With DFT (PBEsol), we obtain for the band of the Si-O stretch of OH bonded to Si (the lower in wavenumber of 2 such; one mode per cell) at the reacting site before the step O-H* + O-Hf(C5H5)(NMe2)2* → (O)2Hf(C5H5)(NMe2)* + HNMe2 (earlier: HfCp(NMe2)3 binds at O-H and loses NMe2 as HNMe2) on amorphous SiO2 with 4.1 OH per nm² (1.5 nm² cell) (remark: such values missed their lab check in r2SCAN+rVV10; one small patch, and a learned potential made the glass) a ν̃_harm of 907 1/cm.